DFT results

According to binary-encounter-Bethe (BEB) theory on Hartree-Fock orbitals with an ωB97M-V threshold, gaseous TiCl(NH2)3 (name: triamidochlorotitanium) (remark: not checked against measurements; Hartree-Fock's electronic state may differ from DFT's) has a total electron-impact ionization cross section at 10 eV of 0.0337 Å², a total electron-impact ionization cross section at 12 eV of 0.463 Å², a total electron-impact ionization cross section at 15 eV of 2.00 Å², a total electron-impact ionization cross section at 20 eV of 5.13 Å², a total electron-impact ionization cross section at 30 eV of 9.48 Å² and a total electron-impact ionization cross section at 50 eV of 13.2 Å².
At the HSE06 ΔSCF on r²SCAN geometries level, a Ga atom (with a share of the trapped electrons; neighbours O at 1.85, 1.85 and 1.87 Å; nearest metal In at 2.57 Å; 2.69 Å from the defect) at interstitial H (charge -1; as a hydroxyl; nearest metals Zn at 2.4 Å, Zn at 2.6 Å, Ga at 2.7 Å, In at 2.8 Å and In at 2.8 Å) in amorphous 4:2:3 indium-gallium-zinc oxide (remark: not checked against measurements; a learned potential made the glass; metals trap two of the electrons, and in HSE06 such forms are almost never as stable as charge +1; without the cell's charged background, about 0.2 eV higher per unit of positive charge) shows a core-level Ga 2p binding-energy shift (relative to its element's mean in the defect-free film) of -0.58 eV.
At the GGA-PBEsol level, a substitutional vanadium atom next to a monovacancy in Cu (at the lowest point of the migration energy curve) (remark: this method missed its lab check) shows a relaxation volume of -1.2 Å³.
According to r²SCAN + transition-state theory with r²SCAN vibrations, Sc1 Si1 (Cmcm) (Sc-rich by 0.2 at.%) (remark: this method missed its lab check on diffusion in compounds; a lower path may exist) has a Arrhenius activation energy at 300 °C of the net-transport (not tracer) diffusivity of Sc (along a) of 3.31 eV, a log10 of the net-transport (not tracer) diffusivity of Sc in cm²/s at 100 °C (along a) of -47.4, a log10 of the net-transport (not tracer) diffusivity of Sc in cm²/s at 300 °C (along a) of -31.8, a log10 of the net-transport (not tracer) diffusivity of Sc in cm²/s at 400 °C (along a) of -27.5, a prefactor of the net-transport (not tracer) diffusivity of Sc (along a) of 0.002 cm²/s and an activation volume of the net-transport (not tracer) diffusivity of Sc (along a) of 0.90 atomic volumes.
According to r²SCAN, interstitial O at the coincidence interface of tetragonal MoSi2(110) with bcc Ta(110) (one solute atom per 1.06 nm², with Ta strained 1.4% and -3.1% to fit a 3:7 surface-cell match at 24.7° rotation) (remark: this method missed its lab check; an idealized interface, with no sites tried inside the Ta; the conductor would break within itself first) has a Rice-Wang change in the work of separation per solute atom (negative if embrittling) (solute on the Ta fracture surface) of -1.29 eV and a change in the work of separation per area (solute on the Ta fracture surface) of -0.19 J/m².
According to rev-vdW-DF2, CH3 adsorbed on Al-terminated RuAl(100) precovered with 5.6 CH3 per nm² (1.07 nm² cell) (remark: this method missed its lab check on clean surfaces; the layer rearranges into a higher form than its reference, and a lower one may exist) has an adsorption energy (negative if bound) of -1.96 eV and a change in adsorption energy from the clean surface (positive if weaker) of 0.39 eV.
According to detailed balance with unit sticking on r²SCAN+rVV10//rev-vdW-DF2, cyclo[C(CH2CH3)CH2CH2CH2CH] adsorbed on Si-terminated IrSi(011) (axes b < a < c) (remark: the same calculation in rev-vdW-DF2 missed its lab check on binding energies) has a log10 of the desorption rate constant in s⁻¹ (200 °C) of 3.7, a log10 of the desorption rate constant in s⁻¹ (300 °C) of 6.2 and a log10 of the desorption rate constant in s⁻¹ (400 °C) of 8.0.
At the r²SCAN level, a Zn atom (bonded to 4 O; 2.47 Å from the defect) at interstitial H (charge -1; as H on metal; nearest metals Zn at 1.6 Å, In at 2.0 Å, Zn at 2.5 Å, Zn at 2.5 Å and Ga at 3.0 Å) in amorphous InGaZnO4 (remark: such values missed their lab check; a learned potential made the glass; usually not the lowest form at this charge) shows a quadrupole coupling C_Q of ⁶⁷Zn of 18.5 MHz and a field-gradient asymmetry η of 0.53.
According to r²SCAN with HSE06 band edges, boron substituting for gallium in CuAu-I Ga0.5Al0.5As (atomically ordered alloy, growth limit most favourable to defect formation, boron and gallium chemical potentials of -0.24 and -0.9 eV, respectively, measured from the elements) (remark: the defect may not keep this charge in a larger cell; not checked against measurements) has a formation energy with Fermi level at valence band top (charge -1) of 3.55 eV.
At the HSE level, the gold-hydrogen pair (Au(Si)–H(i)) in Si (-1 charge state, S = 1/2, symmetry close to C1) shows a net spin on all the Au atoms of 0.16 electrons, a net spin on all the H atoms of 0.02 electrons and a net spin on all the Si atoms of 0.82 electrons.
At the ωB97M-V//ωB97X-D3(BJ) level, the gas-phase dissociative ionization e⁻ + TiOBr2 → TiBr2 + O⁺ + 2 e⁻ (remark: not checked against measurements) shows a thermochemical threshold energy at 0 K of 20.00 eV.
According to scalar-relativistic r²SCAN, a pair of neutral Li and Pb atoms in vacuum (lowest-energy electronic solution found) has a highest occupied orbital energy (0.4 Å apart) of -5.51 eV, a highest occupied orbital energy (0.45 Å apart) of -5.49 eV, a highest occupied orbital energy (0.5 Å apart) of -5.51 eV, a highest occupied orbital energy (0.6 Å apart) of -5.48 eV, a highest occupied orbital energy (0.7 Å apart) of -5.23 eV and a highest occupied orbital energy (0.8 Å apart) of -4.88 eV.
At the rev-vdW-DF2//r²SCAN+rVV10 level, the reaction OH(surface) + 1/2 Cl2(g) → Cl(surface) + 1/2 O2(g) + 1/2 H2(g) on α-quartz SiO2(0001) with 9.7 nm⁻² geminal silanols, after Cl substitution of 9.7 nm⁻² OH (A = 1.44 nm² per surface cell) (remark: not checked against measurements; a rebuilt layer, which a real surface needn't reach) shows a mean reaction energy (from zero up to this coverage) of 2.10 eV.
According to r²SCAN, F on O's site in amorphous Ga-Zn oxide (Ga:Zn = 1:2) (charge -1, as a fluoride ion, with two electrons trapped near it, with F bonded to Zn at 2.01 Å, Zn at 2.31 Å, Zn at 2.34 Å, Zn at 2.39 Å, Zn at 2.45 Å) (remark: a learned potential made the glass; the ion has left its site, so it's more like an interstitial near a neutral vacancy) has a highest harmonic wavenumber of the defect's atoms, with the host held of 367 cm-1 and a Bader charge of that F of -0.81 e.
According to rev-vdW-DF2, Mo(CH2CHCHCH2)2* + O* -> Mo(CH2CHCHCH2)* + CH2CHCH(CH2)O* on Mo (110) (remark: this method puts whole depositions too far uphill) has a reaction energy (each species adsorbed separately) of 1.77 eV.
At the HISS level, interstitial H near the interface of amorphous HfO2 on amorphous InGaZn4O7 (1.1 Å into the amorphous InGaZn4O7 from interface 1, bonded to 1 O at charge +1, bonded to 1 Hf + 1 Zn at charge -1, Fermi level at the VBM of amorphous InGaZn4O7, against H2 molecules) (remark: one site in one model; not checked against measurements) shows a formation energy (charge +1) of -3.58 eV and a formation energy (charge -1) of 4.11 eV.